Formula & Space group & Method & Remark & Highest zone-center phonon [cm-1] \\
\hline
TaTiKO₅ & Pnma, orthorhombic & r2SCANh & without LO-TO splitting & 919 \\
BaZnGeSe4 & Ama2 & DFT (r2SCAN) & without LO-TO splitting & 295 \\
YAM (Al₂Y₄O₉) & - & r2SCAN0 & without LO-TO splitting & 927 \\
CdCa₃Te₄ & P4̄3m, cubic & r2SCAN+rVV10 & without LO-TO splitting & 201 \\